Zn2PbSiSbP3 (P1); SCAN0; calculated energy gap: 1.18 eV
K3YI6 (R-3, rhombohedral); rMS-RPBEl; calculated energy gap: 3.99 eV
β-moly disilicide (P6222, hexagonal); PBEsol0; calculated energy gap: 1.21 eV
Al4NPAs2 (P-42m, tetragonal); DFT-HSE06; calculated energy gap: 0.60 eV
RhIn2 (Fm-3m), on the lattice of AuIn2; DFT-HSE06; calculated energy gap: 0.00 eV
ScInS2 (R-3m); DFT-PBEsol; calculated energy gap: 0.23 eV
ScGa2AlN4 (Cmmm, orthorhombic), +2% biaxial strain parallel to (010); DFT-HSE06; calculated energy gap: 1.64 eV
ScTaGa (P4/nmm, tetragonal); SCAN; calculated energy gap: 0.00 eV